Computed values

Pb₂Sn₃HgS₆ [P1, triclinic], neutral Hg_Pb defect (site 2 of 2), 36-atom cell | DFT (PBEsol) | mean outward relaxation of the nearest neighbours around the defect -0.130 angstrom | maximum host-atom displacement 0.861 angstrom
In₄N₃As [P3m1, trigonal], neutral V_In defect (site 2 of 4), 32-atom cell | r2SCAN meta-GGA | mean outward relaxation of the nearest neighbours around the defect 0.229 angstrom | maximum host-atom displacement 0.607 angstrom
Fe₁₅Co [Pm-3m, cubic], neutral V_Fe defect (site 4 of 4), 32-atom cell | r2SCAN meta-GGA | mean outward relaxation of the nearest neighbours around the defect -0.122 angstrom | maximum host-atom displacement 0.140 angstrom
ScZr₄In₅ [P4/mmm, tetragonal], neutral V_In defect (site 2 of 3), 40-atom cell | r2SCAN meta-GGA | mean outward relaxation of the nearest neighbours around the defect -0.040 angstrom | maximum host-atom displacement 0.114 angstrom
TiGeO₄ [I4₁md, tetragonal], neutral V_Ge defect, 48-atom cell | r2SCAN meta-GGA | mean outward relaxation of the nearest neighbours around the defect 0.192 angstrom | maximum host-atom displacement 0.254 angstrom
Hf₄AuSnN₂ [P-6m2, hexagonal], neutral V_Sn defect, 32-atom cell | r2SCAN meta-GGA | mean outward relaxation of the nearest neighbours around the defect -0.019 angstrom | maximum host-atom displacement 0.089 angstrom
Sr₂HFCl₂ [P-4m2, tetragonal], neutral V_Sr defect, 24-atom cell | HSE06 hybrid DFT | mean outward relaxation of the nearest neighbours around the defect -0.257 angstrom | maximum host-atom displacement 0.798 angstrom
Hf₃NbTi₂C₆ [C2/m, monoclinic], neutral Nb_Hf defect (site 1 of 2), 24-atom cell | r2SCAN meta-GGA | mean outward relaxation of the nearest neighbours around the defect -0.028 angstrom | maximum host-atom displacement 0.031 angstrom
Rb2PdHg2Cl8 [C2/m], neutral Hg vacancy, 26-atom cell | HSE06 hybrid DFT | mean outward relaxation of the nearest neighbours around the defect 0.303 angstrom | maximum host-atom displacement 2.200 angstrom
Ti₈CN₄ [R-3m, rhombohedral], neutral V_Ti defect (4-fold site), 26-atom cell | r2SCAN meta-GGA | mean outward relaxation of the nearest neighbours around the defect 0.057 angstrom | maximum host-atom displacement 0.117 angstrom
Ta₃Cu [Pm-3n, cubic], neutral Ta_Cu defect, 32-atom cell | r2SCAN meta-GGA | mean outward relaxation of the nearest neighbours around the defect 0.032 angstrom | maximum host-atom displacement 0.033 angstrom
Mn₂ZnGa [P4/mmm, tetragonal], neutral V_Ga defect, 32-atom cell | r2SCAN meta-GGA | mean outward relaxation of the nearest neighbours around the defect -0.012 angstrom | maximum host-atom displacement 0.047 angstrom
CaYSeS [R3m, rhombohedral], neutral Ca_Y defect, 28-atom cell | r2SCAN meta-GGA | mean outward relaxation of the nearest neighbours around the defect 0.021 angstrom | maximum host-atom displacement 0.029 angstrom
ZrPt2Se4Te2 [P3m1], neutral Se-on-Te antisite (next to 3 Pt), 36-atom cell | r²SCAN+D3(BJ) | mean outward relaxation of the nearest neighbours around the defect -0.034 angstrom | maximum host-atom displacement 0.105 angstrom
Sr₃Ca₃As₄P₂ [P-62m, hexagonal], neutral As_P defect, 36-atom cell | r2SCAN meta-GGA | mean outward relaxation of the nearest neighbours around the defect 0.055 angstrom | maximum host-atom displacement 0.055 angstrom
TaNb3C4 [Pm-3m], neutral C vacancy (next to 4 Nb and 2 Ta), 32-atom cell | r2SCAN meta-GGA | mean outward relaxation of the nearest neighbours around the defect 0.100 angstrom | maximum host-atom displacement 0.112 angstrom
BiSb₅Te₉ [P3m1, trigonal], neutral V_Te defect (site 9 of 9), 45-atom cell | r²SCAN+D3(BJ) | mean outward relaxation of the nearest neighbours around the defect -0.160 angstrom | maximum host-atom displacement 0.445 angstrom
Sr₂LaNbN₄ [Pmn2₁, orthorhombic], neutral V_Nb defect, 32-atom cell | HSE06 hybrid DFT | mean outward relaxation of the nearest neighbours around the defect 0.385 angstrom | maximum host-atom displacement 0.684 angstrom
Fe₃ZnAl₄ [P4/mmm, tetragonal], neutral Zn_Fe defect (site 2 of 3), 32-atom cell | r2SCAN meta-GGA (remark: doubtful: the result may have an error that comes from the set-up or the analysis) | mean outward relaxation of the nearest neighbours around the defect 0.057 angstrom
KAsS₃ [P2₁, monoclinic], neutral V_K defect, 30-atom cell | r2SCAN meta-GGA | mean outward relaxation of the nearest neighbours around the defect 0.021 angstrom | maximum host-atom displacement 0.210 angstrom
InGa4Al2As7 [R3m], neutral As vacancy (site 3 of 7), 42-atom cell | r2SCAN meta-GGA | mean outward relaxation of the nearest neighbours around the defect -0.207 angstrom | maximum host-atom displacement 0.554 angstrom
Al₈Ge [I4/mmm, tetragonal], neutral Ge_Al defect (next to 11 Al and 1 Ge), 27-atom cell | r2SCAN meta-GGA | mean outward relaxation of the nearest neighbours around the defect 0.018 angstrom | maximum host-atom displacement 0.105 angstrom
Zr₂TiPdNi₃As₄ [P1, triclinic], neutral V_As defect (9-fold site), 33-atom cell | r2SCAN meta-GGA | mean outward relaxation of the nearest neighbours around the defect -0.137 angstrom | maximum host-atom displacement 0.470 angstrom
IrIn5 [I4/mcm], neutral Ir vacancy, 24-atom cell | r2SCAN meta-GGA | mean outward relaxation of the nearest neighbours around the defect -0.001 angstrom | maximum host-atom displacement 0.144 angstrom
Ga₅AlAs₂Sb₄ [Pm, monoclinic], neutral V_Ga defect (site 1 of 5), 24-atom cell | r2SCAN meta-GGA | mean outward relaxation of the nearest neighbours around the defect -0.197 angstrom | maximum host-atom displacement 0.285 angstrom
InGa5N5Sb [P3m1], neutral N vacancy (site 1 of 5), 36-atom cell | r2SCAN meta-GGA | mean outward relaxation of the nearest neighbours around the defect 0.030 angstrom | maximum host-atom displacement 0.062 angstrom
ScAlNb2O8 [Cm], neutral Al-on-Nb antisite (5-fold site), 36-atom cell | r2SCAN meta-GGA | mean outward relaxation of the nearest neighbours around the defect -0.066 angstrom | maximum host-atom displacement 0.225 angstrom
InGa₄AlP₆ [Pmm2, orthorhombic], neutral V_Ga defect (site 2 of 4), 24-atom cell | r2SCAN meta-GGA | mean outward relaxation of the nearest neighbours around the defect -0.021 angstrom | maximum host-atom displacement 0.130 angstrom
ordered In₀.₅Al₀.₅P₀.₅Sb₀.₅ [P1, triclinic], neutral V_In defect (site 2 of 4), 32-atom cell | r2SCAN meta-GGA | mean outward relaxation of the nearest neighbours around the defect -0.057 angstrom | maximum host-atom displacement 0.415 angstrom
As₈Te₃ [C2/m, monoclinic], neutral V_As defect (site 4 of 4), 33-atom cell | r²SCAN+D3(BJ) | mean outward relaxation of the nearest neighbours around the defect 0.081 angstrom | maximum host-atom displacement 0.357 angstrom
ordered AlP₀.₁₂₅As₀.₆₂₅Sb₀.₂₅ [Cm, monoclinic], neutral V_Al defect (site 1 of 8), 32-atom cell | DFT (PBEsol) | mean outward relaxation of the nearest neighbours around the defect -0.327 angstrom | maximum host-atom displacement 0.923 angstrom
SrMg₈Zn₄ [C2/m, monoclinic], neutral Mg_Zn defect, 26-atom cell | r2SCAN meta-GGA | mean outward relaxation of the nearest neighbours around the defect 0.064 angstrom | maximum host-atom displacement 0.073 angstrom